With PBEsol on HSE06 geometries, we obtain for a Cu-on-Ti substitution in rutile TiO₂ (charge +2, spin 5/2, about C1 symmetry, nucleus: Ti with 6 O at 1.82 to 2.13 Å, 3.19 Å from the atom with the most spin) (remark: not checked against measurements; a lower, rearranged state exists; not a gapped ground state in this method) a quadrupole coupling eQVzz/h of ⁴⁷Ti of 15.1 MHz.